o-HfO₂ [Pca2₁], Ta–N defect pair (Ta_Hf–N_O), charge +1, spin 1/2, on the O site with 3 Hf at a mean 2.10 Å, about C1 symmetry, nucleus: O with 1 Ta at 2.07 Å and 2 Hf at 2.08 to 2.18 Å, 2.63 Å from the atom with the most spin by HSE06 (remark: the electron may be partly the host's own) → spin-up minus spin-down p occupation in the atom's PAW sphere 0.030 electrons
corundum (Al₂O₃), O–Hf defect pair (Oᵢ–Hf_Al), charge 0, spin 1/2, about C1 symmetry, nucleus: O with 3 Al at 1.84 to 1.98 Å and 1 O at 1.88 Å, with the most spin by HSE06 (remark: this charge is never the stable one) → spin-up minus spin-down p occupation in the atom's PAW sphere 0.465 electrons
HfZrO₄ [Pc], Y–La defect pair (Y_Zr–La_Zr), polar orthorhombic phase, Hf and Zr in alternate (001) planes, charge -1, spin 1/2, about C1 symmetry, nucleus: O with 1 Zr at 2.12 Å, 2 Hf at 2.13 to 2.24 Å and 1 La at 2.44 Å, 4.64 Å from the atom with the most spin by HSE06 (remark: this charge is never the stable one) → spin-up minus spin-down p occupation in the atom's PAW sphere 0.015 electrons
zircon-type HfSiO₄, substitutional La on the Hf site (La_Hf), charge 0, spin 1/2, about C1 symmetry, nucleus: O with 1 Si at 1.64 Å and 2 Hf at 2.12 to 2.27 Å, 2.7 Å from the atom with the most spin by HSE06 (remark: the defect's images may have set the spin's place) → spin-up minus spin-down p occupation in the atom's PAW sphere 0.010 electrons
low quartz (SiO₂), vacancy–S defect pair (V_Si–S_O), charge -1, spin 1/2, about C1 symmetry, nucleus: O with 1 Si at 1.58 Å, 2.22 Å from the atom with the most spin by HSE06 (remark: this charge is never the stable one) → spin-up minus spin-down p occupation in the atom's PAW sphere 0.239 electrons
B4 ZnO, N–Ag defect pair (N_O–Ag_Zn), charge +3, spin 1/2, about Cs symmetry, nucleus: O with 1 N at 1.23 Å, 1.23 Å from the atom with the most spin by HSE06 → spin-up minus spin-down p occupation in the atom's PAW sphere 0.287 electrons
bixbyite In₂O₃ [Ia-3], Ga–Al defect pair (Ga_In–Al_In), charge +1, spin 1/2, on the In site with 6 O at a mean 2.18 Å and the In site with 6 O at a mean 2.19 Å, about C1 symmetry, nucleus: O with 1 Al at 1.96 Å and 2 In at 2.22 to 2.35 Å, with the most spin by HSE06 → spin-up minus spin-down p occupation in the atom's PAW sphere 0.657 electrons
Si₂N₂O [Cmc2₁], O–N defect pair (O_N–N_O), charge +1, spin 1/2, about C1 symmetry, nucleus: N with 3 Si at 1.72 Å, 2.68 Å from the atom with the most spin by HSE06 → spin-up minus spin-down p occupation in the atom's PAW sphere 0.041 electrons
wurtzite AlN, Sc–Be defect pair (Sc_Al–Be_Al), charge +1, spin 1, about C1 symmetry, nucleus: N with 3 Al at 1.89 Å, with the most spin by HSE06 → spin-up minus spin-down p occupation in the atom's PAW sphere 0.487 electrons
wurtzite GaN [P63mc], Fe on Ga's site next to Li on Ga's site, charge -1, spin 3, about Cs symmetry, nucleus: N with 3 Ga at 1.94 to 1.95 Å, 3.31 Å from the atom with the most spin by HSE06 (remark: a state with opposed spins is lower; not HSE06's ground state) → spin-up minus spin-down p occupation in the atom's PAW sphere 0.520 electrons
ZrSiO₄ [I4₁/amd], substitutional La on the Zr site (La_Zr), charge +1, spin 1, about C1 symmetry, nucleus: O with 1 Si at 1.60 Å, 1 Zr at 2.14 Å and 1 La at 2.44 Å, 2.43 Å from the atom with the most spin by HSE06 (remark: the defect's images may have set the spin's place) → spin-up minus spin-down p occupation in the atom's PAW sphere 0.074 electrons
monoclinic ZrO₂, Ta–Sc defect pair (Ta_Zr–Sc_Zr), charge +1, spin 1/2, about C1 symmetry, nucleus: O with 3 Zr at 2.06 to 2.16 Å, 2.75 Å from the atom with the most spin by HSE06 → spin-up minus spin-down p occupation in the atom's PAW sphere 0.031 electrons
rutile (TiO₂), substitutional vanadium on the Ti site, charge -1, spin 1, about D2h symmetry, nucleus: O with 2 Ti at 1.91 to 1.93 Å and 1 V at 2.00 Å, 2.0 Å from the atom with the most spin, mean of 2 alike by HSE06 → spin-up minus spin-down p occupation in the atom's PAW sphere -0.010 electrons
tetragonal GeO₂, vacancy–Al defect pair (V_O–Al_Ge), charge 0, spin 1/2, about C2v symmetry, nucleus: O with 3 Ge at 1.87 to 1.93 Å, 1.87 Å from the atom with the most spin by HSE06 (remark: this charge is never the stable one) → spin-up minus spin-down p occupation in the atom's PAW sphere 0.072 electrons
beta-Si₃N₄ [P6₃/m], substitutional Cd on the Si site (Cd_Si), charge 0, spin 1, about Cs symmetry, nucleus: N with 2 Si at 1.73 Å and 1 Cd at 2.10 Å, with the most spin by HSE06 → spin-up minus spin-down p occupation in the atom's PAW sphere 0.492 electrons
4H-SiC [P63mc], Be on Si's site next to Ga on Si's site, 4H polytype, charge 0, spin 1/2, on the hexagonal site of Si and the hexagonal site of Si, about C1 symmetry, nucleus: Be with 3 C at 1.78 to 1.89 Å, part of the defect, 1.89 Å from the atom with the most spin by HSE06 (remark: not fully relaxed; probably depends on the cell's size) → spin-up minus spin-down p occupation in the atom's PAW sphere 0.021 electrons
hexagonal La2O3 [P-3m1], N on O's site next to Sr on La's site, charge +3, spin 1/2, on the O site with 4 La at a mean 2.39 Å, about C1 symmetry, nucleus: O with 1 N at 1.35 Å, 1 Sr at 2.45 Å and 3 La at 2.52 to 3.26 Å, 1.35 Å from the atom with the most spin, mean of 2 alike by HSE06 → spin-up minus spin-down p occupation in the atom's PAW sphere 0.146 electrons
B1 MgO, substitutional Li on the Mg site (Li_Mg), charge +1, spin 1, about Cs symmetry, nucleus: O with 6 Mg at 2.08 to 2.14 Å, 2.96 Å from the atom with the most spin, mean of 2 alike by HSE06 (remark: HSE06, which gave the structure, may spread the hole too far) → spin-up minus spin-down p occupation in the atom's PAW sphere 0.030 electrons
bixbyite Y₂O₃, substitutional Zn on the Y site (Zn_Y), charge +2, spin 3/2, on the Y site with 6 O at a mean 2.28 Å, about C3 symmetry, nucleus: O with 4 Y at 2.26 to 2.31 Å, 2.82 Å from the atom with the most spin, mean of 3 alike by HSE06 (remark: a lower, rearranged state exists; the ground state is unsure) → spin-up minus spin-down p occupation in the atom's PAW sphere 0.025 electrons